Simulation summary

According to PBE, Mg2SnGeO6 (R3) (+2% uniaxial strain along [11-20], other dimensions held) has an energy relative to the unstrained cell of 3.862 meV/atom and a uniaxial stress, positive in tension of 5.859 GPa.